According to PBEsol ΔSCF on r²SCAN+rVV10 geometries, an Al atom (in C2H6AlO; bonded to O and C, and to 2 O of the surface) of the adsorbed product of the step O-AlEt2* + H2O → O-AlEt(OH)* + C2H6 (earlier: AlEt3 monomer binds at O-H and loses Et as C2H6) on hydroxylated (0001) surface of α-Al₂O₃ with a bridging OH density of 15.3 nm⁻² (coverage 0.73 × 10¹⁴ cm⁻²) (remark: its lab check passed, but had no case like this; the product may have lower forms) has a core-level Al 2p3/2 binding-energy shift (relative to the substrate's own line) of 0.11 eV.
According to HSE06 ΔSCF on r²SCAN+rVV10 geometries, an Al atom (bonded to 2 C and Cl, and to N of the surface) of intact adsorbed AlMe2Cl on bare AlN(10-10) (coverage 1.08 per nm²) (remark: its lab check passed, but had no case like this; at best metastable, as a reacted form is lower) has a core-level Al 2p3/2 binding-energy shift (relative to the substrate's own line) of 2.11 eV.
At the PBEsol ΔSCF on r²SCAN+rVV10 geometries level, a surface Al atom (bonded to 6 Ru and 3 Al, and to F of the adsorbate; 0.1 Å above the adsorbate-free surface's top heavy atom) beside intact adsorbed TaF5 on clean (110) surface of RuAl (coverage 1.00 × 10¹⁴ cm⁻²) (remark: its lab check passed, but had no case like this) shows a core-level Al 2p3/2 binding-energy shift (relative to the substrate's own line) of 0.72 eV.
According to PBEsol ΔSCF on r²SCAN+rVV10 geometries, an Al atom (bonded to 3 C, and to 3 Mo of the surface) of intact adsorbed AlMe3 on pristine Mo(110) (coverage 0.89 × 10¹⁴ cm⁻²) (remark: not checked against measurements; at best metastable, as a reacted form is lower) has a core-level Al 2p3/2 binding-energy shift (relative to Al bonded to 3 C in gaseous AlMe3, after adding the adsorbate-free surface's work function) of -2.38 eV.
At the PBEsol ΔSCF on r²SCAN+rVV10 geometries level, an Al atom (bonded to 3 Cl, and to N of the surface) of intact adsorbed AlCl3 on Si(100)-(2×1) slab with one NH₂ at the same end of every dimer in a row and one H at the opposite end (coverage 0.85 × 10¹⁴ cm⁻²) (remark: not checked against measurements) shows a core-level Al 2p3/2 binding-energy shift (relative to Al bonded to 3 Cl in gaseous AlCl3) of -3.50 eV.
At the r²SCAN ΔSCF on r²SCAN+rVV10 geometries level, an Al atom (bonded to 2 C and Cl, and to O of the surface) of intact adsorbed AlMe2Cl on hydroxylated MgO(111) surface with 13.1 bridging OH groups per nm² (coverage 1.09 × 10¹⁴ cm⁻²) (remark: not checked against measurements) shows a core-level Al 2p3/2 binding-energy shift (relative to Al bonded to 2 C and Cl in gaseous AlMe2Cl) of -3.95 eV, an initial-state part of the Al 2p3/2 shift (relative to Al bonded to 2 C and Cl in gaseous AlMe2Cl) of -2.91 eV and a final-state (screening) part of the Al 2p3/2 shift (relative to Al bonded to 2 C and Cl in gaseous AlMe2Cl) of -1.04 eV.
At the r²SCAN ΔSCF on r²SCAN+rVV10 geometries level, a surface Al atom (bonded to 6 Ni and 3 Al, and to O of the adsorbate; 0.1 Å above the adsorbate-free surface's top heavy atom) beside intact adsorbed COS on bare NiAl(110) (coverage 1.08 per nm²) (remark: its lab check passed, but had no case like this; at best metastable, as a reacted form is lower) shows a core-level Al 2p3/2 binding-energy shift (relative to the substrate's own line) of 0.55 eV, an initial-state part of the Al 2p3/2 shift (relative to the substrate's own line) of 0.51 eV and a final-state (screening) part of the Al 2p3/2 shift (relative to the substrate's own line) of 0.04 eV.
According to PBEsol ΔSCF on r²SCAN+rVV10 geometries, an Al atom (in CH3Al; bonded to C, and to 3 O of the surface) of the adsorbed product of the step O-H* + O-AlMe2* → (O)2AlMe* + CH4 (earlier: AlMe3 monomer binds at O-H and loses Me as CH4) on a-InGaZnO₄ (6.9 OH/nm²) (coverage 0.86 × 10¹⁴ cm⁻²) (remark: not checked against measurements; one small patch, and a learned potential made the glass; the surface is metastable, as it has a lower form; the product may have lower forms) has a core-level Al 2p3/2 binding-energy shift (relative to Al bonded to 3 C in gaseous AlMe3) of -1.28 eV.
According to PBEsol ΔSCF on r²SCAN+rVV10 geometries, an Al atom (bonded to F and 2 C) of gaseous fluorodimethylaluminium (AlMe2F) (gas phase, single molecule) (remark: its lab check passed, but lacked some of these elements) has a core-level Al 2p3/2 binding-energy shift (relative to Al bonded to 3 Cl in gaseous AlCl3) of -2.01 eV.
At the HSE06 ΔSCF on r²SCAN+rVV10 geometries level, an Al atom (in C2H6AlO; bonded to O and C, and to 2 O of the surface) of the adsorbed product of the step O-AlEt2* + H2O → O-AlEt(OH)* + C2H6 (earlier: AlEt3 monomer binds at O-H and loses Et as C2H6) on α-cristobalite SiO2(101) with 4.9 single silanols per nm² (coverage 0.61 per nm²) (remark: not checked against measurements; the product may have lower forms) shows a core-level Al 2p3/2 binding-energy shift (relative to Al bonded to 3 C in gaseous AlEt3) of 0.63 eV.